Relaxed structures from a DFT study of C on As's site at the Al core of the 30° Shockley partial in AlAs (F-43m)

They can include metastable forms and reference structures, such as a clean host or a free molecule. Learned potentials proposed many of the starting structures, and made any amorphous part.

The defect in the perfect supercell (Al288As287C), relaxed in r2SCAN:
576
Lattice="20.8685 -19.675 0 20.8685 19.675 0 0 0 16.0646" pbc="T T T"
As 23.187 -13.938 -0.001
Al 18.549 -13.122 -0.001
As 11.595 -10.662 0
As 18.552 -10.66 -0.001
As 25.512 -10.655 -0.002
Al 13.914 -9.841 0
Al 20.871 -9.839 0
As 13.914 -7.379 0
As 20.873 -7.378 0
Al 9.273 -6.561 0
Al 16.234 -6.558 0
Al 23.194 -6.559 0
As 9.272 -4.1 -0.001
As 16.234 -4.097 0
As 23.2 -4.099 0.001
Al 4.625 -3.281 -0.001
Al 11.592 -3.278 0
Al 18.555 -3.277 0.001
Al 25.526 -3.284 -0.001
As 4.632 -0.821 -0.002
As 11.592 -0.817 -0.001
As 18.552 -0.816 0
As 25.516 -0.824 0
Al 6.95 0.002 -0.001
Al 13.911 0.005 0
Al 20.873 0.001 0.001
As 27.832 2.449 -0.001
As 6.955 2.462 -0.001
As 13.91 2.467 -0.001
As 20.87 2.461 0
Al 16.228 3.292 -0.001
Al 23.191 3.278 0
Al 30.155 3.26 -0.001
As 23.188 5.738 0
As 30.148 5.725 0.001
Al 32.465 6.55 0
Al 25.508 6.554 0
As 25.505 9.015 0
Al 20.862 9.842 -0.001
Al 27.825 9.831 0
As 27.823 12.293 -0.001
Al 16.196 13.14 0.001
As 33.604 -4.087 1.906
Al 19.705 -16.399 2.007
As 19.71 -13.938 2.007
As 26.664 -13.936 2.007
Al 15.073 -13.125 2.006
Al 22.028 -13.117 2.007
As 15.074 -10.662 2.007
As 22.032 -10.656 2.007
As 28.985 -10.653 2.007
Al 17.393 -9.84 2.008
Al 24.353 -9.835 2.006
Al 31.302 -9.82 2.004
As 10.434 -7.381 2.008
As 17.394 -7.378 2.008
As 24.357 -7.376 2.007
As 31.309 -7.366 1.997
Al 12.753 -6.56 2.008
Al 19.714 -6.557 2.009
Al 26.68 -6.556 2.002
Al 33.635 -6.537 1.986
As 5.789 -4.101 2.006
As 12.753 -4.098 2.008
As 19.717 -4.096 2.009
As 26.714 -4.098 1.993
Al 8.109 -3.28 2.007
Al 15.073 -3.277 2.009
Al 22.04 -3.28 2.009
Al 29.056 -3.292 1.964
Al 35.923 -3.301 1.986
As 1.147 -0.822 2.003
As 8.112 -0.819 2.007
As 15.072 -0.815 2.008
As 22.035 -0.82 2.009
As 29.003 -0.833 1.998
As 35.933 -0.83 1.997
Al 31.338 -0.065 1.963
Al 3.467 -0.003 2.005
Al 10.431 0.004 2.007
Al 17.391 0.006 2.009
Al 24.357 -0.004 2.007
Al 38.244 -0.008 2.004
As 31.318 2.413 1.993
As 3.473 2.457 2.006
As 10.432 2.465 2.006
As 17.388 2.467 2.007
As 24.351 2.456 2.009
As 38.257 2.455 2.006
Al 5.792 3.28 2.007
Al 12.75 3.291 2.006
Al 19.71 3.283 2.008
Al 26.673 3.27 2.007
Al 33.625 3.262 2.002
As 19.706 5.743 2.007
As 26.668 5.732 2.009
As 33.624 5.727 2.006
As 12.749 5.752 2.004
Al 28.989 6.546 2.008
Al 8.114 6.564 2.007
Al 15.061 6.591 1.997
Al 22.027 6.559 2.008
As 22.024 9.019 2.007
As 28.986 9.009 2.009
As 15.051 9.057 1.984
Al 24.344 9.836 2.008
Al 31.304 9.832 2.008
Al 17.378 9.851 2.002
As 17.377 12.307 2
As 24.341 12.296 2.006
Al 19.692 13.123 2.002
Al 26.661 13.113 2.008
As 19.666 15.581 1.983
Al 21.994 16.393 1.997
As 20.866 -17.217 4.015
Al 23.184 -16.397 4.015
As 16.233 -13.939 4.016
As 23.187 -13.937 4.015
Al 18.551 -13.118 4.015
Al 25.505 -13.116 4.015
As 11.596 -10.664 4.016
As 18.553 -10.657 4.016
As 25.508 -10.657 4.016
Al 13.914 -9.842 4.016
Al 20.873 -9.836 4.015
Al 27.827 -9.836 4.015
As 13.914 -7.38 4.016
As 20.876 -7.376 4.016
As 27.831 -7.378 4.015
Al 9.272 -6.561 4.016
Al 16.234 -6.558 4.017
Al 23.198 -6.557 4.015
Al 30.154 -6.561 4.007
As 9.27 -4.1 4.016
As 16.236 -4.096 4.017
As 23.212 -4.098 4.012
As 30.16 -4.103 4.008
As 37.086 -4.096 4.01
Al 4.621 -3.282 4.012
Al 11.59 -3.279 4.016
Al 18.557 -3.276 4.018
Al 25.541 -3.285 4.004
Al 32.481 -3.294 3.962
As 4.629 -0.822 4.014
As 11.591 -0.817 4.015
As 18.552 -0.814 4.017
As 25.521 -0.825 4.013
As 32.472 -0.834 4.008
As 39.411 -0.82 4.013
Al 6.949 -0.001 4.015
Al 13.91 0.006 4.016
Al 20.875 0.001 4.017
Al 27.845 -0.015 4.009
Al 34.788 -0.012 4.007
Al 41.728 -0.002 4.014
As 27.835 2.446 4.013
As 6.952 2.459 4.015
As 13.909 2.467 4.014
As 20.87 2.461 4.017
As 34.784 2.452 4.014
Al 30.161 3.247 4.004
Al 9.27 3.282 4.015
Al 16.226 3.295 4.013
Al 23.192 3.277 4.017
Al 37.1 3.274 4.014
As 9.272 5.741 4.015
As 23.187 5.737 4.017
As 30.152 5.715 4.012
As 16.221 5.758 4.008
Al 32.466 6.547 4.014
Al 11.589 6.567 4.014
Al 18.544 6.567 4.014
Al 25.508 6.553 4.017
As 11.59 9.025 4.013
As 18.54 9.025 4.011
As 25.505 9.014 4.017
Al 20.86 9.843 4.013
Al 27.825 9.829 4.018
Al 13.906 9.853 4.01
As 13.904 12.31 4.01
As 20.858 12.302 4.011
As 27.822 12.292 4.016
Al 16.223 13.121 4.013
Al 23.177 13.118 4.013
As 23.166 15.577 4.007
Al 18.533 16.394 4.01
Al 19.707 -16.397 6.024
As 19.71 -13.937 6.024
As 26.664 -13.936 6.024
Al 15.074 -13.121 6.024
Al 22.029 -13.116 6.024
As 15.075 -10.659 6.024
As 22.031 -10.656 6.024
As 28.984 -10.656 6.024
Al 17.394 -9.838 6.024
Al 24.35 -9.836 6.024
Al 31.302 -9.832 6.024
As 10.434 -7.382 6.024
As 17.396 -7.376 6.024
As 24.354 -7.377 6.025
As 31.303 -7.375 6.024
Al 12.753 -6.56 6.024
Al 19.717 -6.556 6.024
Al 26.677 -6.56 6.025
Al 33.621 -6.551 6.024
As 5.783 -4.1 6.023
As 12.753 -4.098 6.024
As 19.725 -4.095 6.024
As 26.685 -4.101 6.025
As 33.613 -4.092 6.024
Al 8.104 -3.281 6.024
Al 15.073 -3.276 6.024
Al 22.051 -3.28 6.025
Al 29.009 -3.288 6.025
Al 35.933 -3.283 6.023
As 1.152 -0.82 6.023
As 8.11 -0.82 6.023
As 15.071 -0.814 6.024
As 22.039 -0.82 6.024
As 28.997 -0.829 6.025
As 35.939 -0.822 6.024
Al 3.47 -0.001 6.023
Al 10.429 0.001 6.024
Al 17.39 0.01 6.024
Al 24.362 -0.007 6.025
Al 31.319 -0.023 6.024
Al 38.255 -0.004 6.023
As 31.313 2.441 6.024
As 3.475 2.458 6.024
As 10.43 2.462 6.024
As 17.385 2.473 6.024
As 24.355 2.454 6.024
As 38.259 2.458 6.024
Al 5.793 3.279 6.024
Al 12.748 3.286 6.024
Al 19.708 3.284 6.024
Al 26.678 3.267 6.024
Al 33.628 3.267 6.024
As 12.748 5.746 6.024
As 19.704 5.744 6.023
As 26.67 5.729 6.024
As 33.625 5.731 6.024
Al 28.994 6.537 6.024
Al 8.113 6.561 6.024
Al 15.066 6.571 6.024
Al 22.025 6.561 6.024
As 15.063 9.03 6.023
As 22.021 9.021 6.023
As 28.988 9.002 6.024
Al 17.383 9.844 6.023
Al 24.341 9.837 6.024
Al 31.304 9.83 6.024
As 17.383 12.302 6.023
As 24.339 12.298 6.023
Al 19.7 13.12 6.023
Al 26.659 13.114 6.023
As 19.696 15.579 6.023
Al 22.014 16.395 6.023
As 20.866 -17.217 8.032
Al 23.184 -16.397 8.032
As 16.233 -13.939 8.033
As 23.187 -13.937 8.032
Al 18.552 -13.118 8.033
Al 25.505 -13.116 8.033
As 11.596 -10.664 8.032
As 18.553 -10.657 8.033
As 25.508 -10.657 8.033
Al 13.914 -9.842 8.033
Al 20.873 -9.836 8.033
Al 27.827 -9.835 8.034
As 13.914 -7.379 8.032
As 20.876 -7.375 8.033
As 27.831 -7.378 8.035
Al 9.272 -6.561 8.031
Al 16.234 -6.558 8.032
Al 23.198 -6.557 8.034
Al 30.154 -6.561 8.041
As 9.27 -4.1 8.031
As 16.236 -4.096 8.031
As 23.212 -4.097 8.037
As 30.16 -4.103 8.041
As 37.086 -4.096 8.037
Al 4.621 -3.281 8.035
Al 11.59 -3.279 8.032
Al 18.558 -3.276 8.031
Al 25.541 -3.285 8.046
As 4.629 -0.821 8.033
As 11.591 -0.817 8.032
As 18.552 -0.814 8.031
As 25.521 -0.825 8.036
As 32.472 -0.834 8.041
As 39.412 -0.82 8.034
Al 6.949 -0.001 8.032
Al 13.91 0.006 8.032
Al 20.875 0.001 8.031
Al 27.845 -0.015 8.04
Al 34.788 -0.012 8.041
Al 41.728 -0.002 8.033
As 27.835 2.446 8.036
As 6.952 2.459 8.032
As 13.909 2.467 8.033
As 20.87 2.461 8.031
As 34.785 2.452 8.034
Al 30.161 3.247 8.044
Al 9.271 3.282 8.032
Al 16.226 3.295 8.035
Al 23.192 3.277 8.031
Al 37.1 3.274 8.033
As 9.272 5.741 8.032
As 23.187 5.737 8.03
As 30.152 5.715 8.037
As 16.221 5.757 8.039
Al 32.466 6.547 8.034
Al 11.589 6.567 8.033
Al 18.544 6.567 8.033
Al 25.508 6.553 8.031
As 11.59 9.025 8.034
As 18.54 9.025 8.035
As 25.505 9.014 8.03
Al 20.86 9.843 8.033
Al 27.825 9.829 8.03
Al 13.906 9.853 8.036
As 13.905 12.309 8.037
As 20.858 12.302 8.034
As 27.822 12.292 8.03
Al 16.223 13.121 8.033
Al 23.177 13.118 8.033
As 23.166 15.577 8.039
Al 18.534 16.394 8.036
Al 32.482 -3.295 8.085
Al 19.705 -16.399 10.041
As 19.71 -13.938 10.041
As 26.664 -13.936 10.041
Al 15.073 -13.125 10.042
Al 22.029 -13.117 10.041
As 15.074 -10.662 10.041
As 22.032 -10.656 10.041
As 28.986 -10.653 10.042
Al 17.393 -9.84 10.041
Al 24.353 -9.835 10.043
Al 31.302 -9.82 10.043
As 10.434 -7.381 10.039
As 17.394 -7.378 10.04
As 24.357 -7.375 10.042
Al 12.753 -6.56 10.04
Al 19.714 -6.557 10.04
Al 26.68 -6.556 10.047
As 5.789 -4.101 10.04
As 12.753 -4.098 10.039
As 19.717 -4.096 10.039
Al 8.109 -3.28 10.04
Al 15.074 -3.277 10.04
Al 22.04 -3.28 10.04
As 1.147 -0.822 10.043
As 8.112 -0.819 10.04
As 15.072 -0.815 10.04
As 22.035 -0.82 10.04
Al 3.467 -0.003 10.041
Al 10.431 0.004 10.04
Al 17.391 0.006 10.04
Al 24.357 -0.004 10.042
Al 38.244 -0.008 10.043
As 3.473 2.457 10.041
As 10.432 2.465 10.041
As 17.388 2.467 10.04
As 24.351 2.456 10.04
As 38.257 2.455 10.041
Al 5.792 3.28 10.041
Al 12.75 3.291 10.041
Al 19.71 3.283 10.04
Al 26.673 3.27 10.042
Al 33.625 3.262 10.046
As 19.706 5.743 10.04
As 26.668 5.732 10.04
As 33.624 5.727 10.042
As 12.749 5.752 10.043
Al 28.989 6.546 10.04
Al 8.114 6.564 10.041
Al 15.061 6.592 10.049
Al 22.027 6.559 10.039
As 22.024 9.019 10.039
As 28.986 9.009 10.039
Al 24.344 9.836 10.039
Al 31.304 9.832 10.04
Al 17.378 9.851 10.044
As 17.376 12.307 10.046
As 24.341 12.296 10.04
Al 19.692 13.123 10.043
Al 26.661 13.113 10.039
Al 21.994 16.393 10.049
As 31.31 -7.366 10.052
Al 33.635 -6.536 10.06
As 26.715 -4.098 10.057
As 33.605 -4.087 10.143
Al 29.057 -3.292 10.085
Al 35.924 -3.302 10.06
As 29.003 -0.833 10.051
As 35.933 -0.831 10.052
Al 31.338 -0.066 10.085
As 31.318 2.412 10.056
As 15.052 9.057 10.064
As 19.666 15.581 10.063
As 20.861 -17.222 12.049
Al 23.18 -16.398 12.049
As 16.232 -13.945 12.05
As 23.187 -13.938 12.049
Al 18.549 -13.122 12.049
Al 25.506 -13.114 12.05
As 11.595 -10.662 12.048
As 18.552 -10.66 12.049
Al 13.914 -9.841 12.048
Al 20.871 -9.838 12.049
As 13.914 -7.379 12.048
As 20.873 -7.378 12.048
Al 9.273 -6.561 12.048
Al 16.234 -6.558 12.048
Al 23.194 -6.558 12.049
As 9.272 -4.1 12.047
As 16.234 -4.097 12.048
As 23.201 -4.099 12.048
Al 4.625 -3.281 12.048
Al 11.592 -3.279 12.048
Al 18.555 -3.277 12.048
As 4.632 -0.821 12.048
As 11.592 -0.817 12.048
As 18.552 -0.816 12.048
As 25.516 -0.824 12.05
Al 6.95 0.002 12.048
Al 13.911 0.005 12.048
Al 20.873 0.001 12.048
As 27.832 2.45 12.05
As 6.955 2.462 12.048
As 13.91 2.467 12.048
As 20.87 2.461 12.048
Al 9.272 3.288 12.049
Al 16.228 3.291 12.048
Al 23.191 3.278 12.048
Al 30.154 3.26 12.05
As 9.276 5.749 12.049
As 23.188 5.738 12.047
As 30.148 5.725 12.048
As 16.225 5.753 12.049
Al 32.465 6.55 12.048
Al 18.546 6.567 12.048
Al 25.508 6.554 12.048
As 18.543 9.026 12.049
As 25.505 9.015 12.047
Al 20.862 9.842 12.047
Al 27.825 9.831 12.048
As 20.859 12.3 12.048
As 27.823 12.293 12.047
Al 16.197 13.141 12.045
Al 23.177 13.116 12.048
As 23.173 15.576 12.049
As 25.512 -10.655 12.05
Al 27.832 -9.828 12.052
As 27.837 -7.373 12.052
Al 30.157 -6.539 12.073
As 30.254 -4.091 12.091
As 37.005 -4.085 12.117
Al 25.526 -3.284 12.051
As 32.49 -0.927 12.09
As 39.399 -0.828 12.052
Al 27.842 -0.014 12.058
Al 34.767 -0.024 12.072
Al 41.717 -0.008 12.051
As 34.782 2.444 12.052
Al 37.095 3.265 12.052
Al 11.592 6.58 12.051
As 11.593 9.04 12.052
Al 13.891 9.916 12.076
As 13.868 12.383 12.116
Al 18.47 16.389 12.076
Al 32.672 -3.43 12.406
Al 19.687 -16.418 14.056
As 19.702 -13.952 14.056
As 26.675 -13.925 14.056
Al 15.073 -13.123 14.056
Al 22.021 -13.125 14.056
As 15.074 -10.66 14.056
As 22.028 -10.663 14.056
As 29.013 -10.623 14.057
Al 17.393 -9.839 14.056
Al 24.348 -9.839 14.057
Al 31.335 -9.761 14.056
As 10.434 -7.381 14.056
As 17.393 -7.378 14.056
As 24.351 -7.38 14.057
As 31.383 -7.294 14.056
Al 12.753 -6.56 14.056
Al 19.714 -6.557 14.057
Al 26.672 -6.559 14.057
Al 33.618 -6.115 14.054
As 5.79 -4.101 14.055
As 12.753 -4.098 14.056
As 19.716 -4.097 14.056
As 26.684 -4.101 14.058
C 33.622 -4.099 14.056
Al 35.521 -3.426 14.055
Al 8.109 -3.28 14.056
Al 15.073 -3.277 14.056
Al 22.039 -3.28 14.057
Al 29.018 -3.306 14.056
As 35.89 -0.924 14.056
As 1.151 -0.821 14.055
As 8.112 -0.819 14.056
As 15.072 -0.816 14.056
As 22.033 -0.82 14.057
As 29.005 -0.835 14.057
Al 38.199 -0.058 14.056
Al 3.47 0 14.056
Al 10.431 0.003 14.056
Al 17.391 0.006 14.056
Al 24.355 -0.004 14.057
Al 31.338 -0.026 14.057
As 31.311 2.442 14.057
As 38.238 2.418 14.056
As 3.478 2.462 14.056
As 10.432 2.464 14.056
As 17.388 2.467 14.056
As 24.351 2.457 14.057
Al 5.797 3.288 14.056
Al 12.75 3.289 14.056
Al 19.71 3.283 14.056
Al 26.673 3.272 14.057
Al 33.624 3.269 14.056
As 19.707 5.743 14.056
As 26.668 5.733 14.056
As 33.624 5.732 14.056
As 12.75 5.75 14.056
Al 28.989 6.547 14.056
Al 8.126 6.587 14.056
Al 15.064 6.582 14.056
Al 22.027 6.56 14.056
As 15.062 9.043 14.056
As 22.024 9.019 14.055
As 28.986 9.01 14.056
Al 24.344 9.836 14.056
Al 31.304 9.832 14.056
Al 17.381 9.858 14.055
As 17.37 12.312 14.055
As 24.342 12.296 14.055
Al 19.688 13.118 14.055
Al 26.661 13.114 14.056
As 19.684 15.576 14.055
Al 22.004 16.394 14.055
Al 32.672 -3.43 15.706
Al 30.158 -6.539 16.039
As 30.253 -4.09 16.023
As 37.005 -4.085 15.994
As 32.49 -0.927 16.024
Al 34.767 -0.023 16.04
Al 13.891 9.917 16.036
As 13.867 12.383 15.994
Al 18.469 16.388 16.035
As 20.861 -17.222 16.062
Al 23.18 -16.399 16.062
As 16.232 -13.945 16.063
Al 25.506 -13.114 16.063
Al 27.832 -9.829 16.061
As 27.838 -7.373 16.061
As 39.399 -0.828 16.06
Al 27.841 -0.014 16.056
Al 41.717 -0.008 16.06
As 34.782 2.444 16.061
Al 9.272 3.288 16.063
Al 37.095 3.266 16.061
As 9.276 5.749 16.063
As 16.225 5.753 16.062
Al 11.592 6.581 16.06
Al 18.546 6.568 16.063
As 11.594 9.041 16.06
As 18.543 9.026 16.062
As 20.859 12.3 16.061
Al 23.177 13.116 16.062
As 23.173 15.576 16.061
